[r²SCAN] amorphous In-Ga-Zn oxide (In:Ga:Zn = 4:1:1), In atom (bonded to 5 O; 3.99 Å from the defect) at an O vacancy (charge 0; the missing O was bonded to 4 In; nearest metals In at 2.0 Å, In at 2.1 Å, In at 2.5 Å, In at 2.7 Å and Ga at 3.4 Å) (remark: not checked against measurements; a learned potential made the glass; with the core hole its sign may differ): initial-state In 1s binding-energy shift (relative to its element's mean in the defect-free film) = 0.14 eV, initial-state In 1s binding-energy shift (relative to the same atom without the defect) = 0.08 eV
[r²SCAN] interstitial O atom in the vicinity of the a-Al2O3/a-In3GaZn2O8 interface, 1.5 Å inside a-Al2O3 from interface 2, coordinated by 2 O (q = +2) or by 2 Al and 1 Ga (q = -2) (remark: one site in one model; the glass itself may hold the carrier; its depth differs with its charge; the same calculation in HSE06 missed its lab check): transition level above valence band of amorphous In3GaZn2O8 (+1/0) = 0.05 eV
[r²SCAN+rVV10] a free-standing (001) film of 6 cation layers cut from θ (C2/m) Al2O3, indexed on a 11.8 × 2.9 × 5.6 Å cell, at -2% biaxial strain, bare (remark: this method missed its lab check): change from the bulk in the spacing between cation layers 1 and 2 (counted from the surface, mean of both faces) = 1.9 %, change from the bulk in the spacing between cation layers 2 and 3 (counted from the surface, mean of both faces) = 1.5 %, change from the bulk in the spacing between cation layers 3 and 4 (counted from the surface, mean of both faces) = -0.3 %
[r²SCAN-D4/SMD//B3LYP-D4] aqueous YF2(H2O)-OY(OH)2(H2O) + H2O2 reaction (Y–O cleaved, etchant O–O bond preserved, Y2O3 cluster model), 3 additional explicit waters, etchant concentration 1 mol/L, via initial coordination of the entering group to the metal (remark: this method missed its lab check; in ωB97M-V/SMD it lies below a neighboring minimum, so is no barrier from that side; includes the metal's uptake of water; the metal may hold too few waters; forms with a further bridge, which can be much lower, were left out): Gibbs energy of the second transition state relative to the separated reactants (H transfer, 25 °C) = -93.8 kJ/mol, Gibbs energy of the third transition state relative to the separated reactants (H transfer, 25 °C) = -109.6 kJ/mol
[rev-vdW-DF2] MoF6/Si-terminated Mo3Si(110) with an I precoverage of 5.2 nm⁻², A = 1.35 nm²: shortest bond from adsorbate F to surface Mo = 2.14 Å, shortest bond from adsorbate F to surface Si = 1.78 Å, longest Mo-F bond length within the adsorbate = 2.16 Å
[DD-r²SCAN] HfSiO4 (space group I41/amd), Y on Hf's site, net spin 1 μB at charge 0 and 0 μB at charge -1 (remark: such values missed their lab check): relaxation energy (charge 0, from the geometry of charge -1) = 0.85 eV, Huang Rhys factor (charge 0, from the geometry of charge -1) = 23, effective phonon energy (charge 0, along the 0/-1 configuration coordinate) = 28 meV, relaxation energy (charge -1, from the geometry of charge 0) = 1.76 eV, Huang Rhys factor (charge -1, from the geometry of charge 0) = 48, effective phonon energy (charge -1, along the 0/-1 configuration coordinate) = 32 meV
[r²SCAN+rVV10] a shorted capacitor of polar (Pca21) Hf0.5Zr0.5O2 (001) between O-ended RuO2(100) electrodes, 8 cation planes thick, ordered alloy, rutile RuO2 strained to fit the film, abrupt single-domain model, polarization counted from cubic fluorite, with 1/2 O removed and 1/2 N added for each outermost cation at its top interface, polarized toward the top interface (remark: the same calculation in HSE06 missed its lab check; an electrode reconstructed; the film became distorted at an interface): electron barrier (interface that the polarization points away from) = 3.81 eV, electron barrier (interface that the polarization points toward) = 1.93 eV, hole barrier (interface that the polarization points away from) = 0.79 eV, hole barrier (interface that the polarization points toward) = 2.67 eV
[PBEsol on HSE06 geometries] AlN, complex formed by a N vacancy and Ge on the Al site, charge -3, spin 1/2, about Cs symmetry, nucleus: Al with 4 N at 1.83 to 2.02 Å, 2.77 Å from the atom with the most spin: net spin on the atom (in its Voronoi cell) = 0.001 electrons
[rev-vdW-DF2] reaction Zr(MeCp)2* → Zr(cyclo[C(CH2)CHCHCHCH])(MeCp)* + H* on Si-terminated ZrSi2(021) (axes c < a < b) (remark: this method missed its lab check): activation barrier from the adsorbed reactant = 1.21 eV
[rev-vdW-DF2//r²SCAN+rVV10] initially bare 4H-SiC(11-20), after adsorbing 11.2 F per nm², reaction 1/2 F2(g) → F(surface), 1.07 nm² cell (remark: r2SCAN+rVV10 missed its lab check on metals; a rebuilt layer, which a real surface needn't reach): mean reaction energy (from zero up to this coverage) = -4.37 eV, mean reaction energy (from 7.5 per nm² up to this coverage) = -4.46 eV
[B3LYP-D4/C-PCM] the third transition state in the aqueous cleavage of the Si-Si bond of Si(OH)-Si at a corner of a ten-atom cage cut from silicon and capped with H, as on a (111) face (a cluster model of silicon) by F⁻ with NH4⁺, 3 further explicit waters, etchant at 1 mol/L, its parts already together, associative path; at this point: H transfer: Si-Si distance (bond to the leaving group) = 4.102 Å, magnitude of the imaginary frequency = 714 cm-1
[HSE06] MgO, complex formed by a Mg vacancy and F on the O site, charge +1, spin 1, about Cs symmetry, nucleus: O with 5 Mg at 2.04 to 2.08 Å, 3.04 Å from the atom with the most spin, mean of 2 alike (remark: HSE06, which gave the structure, may spread the hole too far): isotropic ¹⁷O hyperfine coupling a = -6.36 MHz, axial ¹⁷O hyperfine coupling b (A∥ = a + 2b) = -8.55 MHz, quadrupole coupling eQVzz/h of ¹⁷O = -1.39 MHz, field-gradient asymmetry η = 0.53, net spin on the atom (in its Voronoi cell) = 0.114 electrons, net s spin on the atom (in its PAW sphere) = 0.003 electrons
[PBE0-D3(BJ) on r²SCAN+rVV10 geometries] OSG (SiCOH) with one methyl group per Si atom (modeled as Si22C22O33H66), reaction Si-O + H2S → Si-SH + H-O of one molecule with one Si-O bond, for one reaction site picked to give a low-energy product, where O joining 2 Si at 128° is displaced from Si bonded to 3 O and 1 C, breaking a 1.65 Å bond (remark: the same calculation in r2SCAN+rVV10 missed its lab check on reaction energies; the glass is a bond-switching model): reaction energy (from the free gas and the empty glass, negative if favourable) = -0.02 eV
[ωB97X-D3(BJ)] gas-phase conversion of ZrHF3 to ZrH2F2 via protonolysis by H2 with release of HF: Zr-H distance (new bond in the first product) = 1.85 Å, Zr-H Mayer bond order (new bond in the first product) = 0.96, Hirshfeld charge on the Zr in the first product = 0.87 e, H-F distance (new bond in the second product) = 0.93 Å, H-F Mayer bond order (new bond in the second product) = 0.97
[RPBE] OH adsorbate on the clean (110) surface of niobium, not dissociated, surface concentration 0.81E14 cm-2 (remark: the same calculation in r2SCAN+rVV10 missed its lab check): adsorption energy (negative if bound) = -4.47 eV
[HSE06 on r²SCAN geometries] amorphous In-Ga-Zn oxide (In:Ga:Zn = 3:2:1), Zn atom (bonded to 5 O; 3.80 Å from the defect) at an O vacancy with one H 2.8 Å away (charge -1; as H on metal; the missing O was bonded to 4 In; the metals nearest to the vacant site are In at 1.7 Å, In at 2.0 Å, In at 2.2 Å, In at 2.4 Å and Ga at 3.4 Å) (remark: such values missed their lab check; a learned potential made the glass; it may ionize in a larger cell; metals trap two of the electrons, and in HSE06 such forms are almost never as stable as charge +1): quadrupole coupling C_Q of ⁶⁷Zn = 16.5 MHz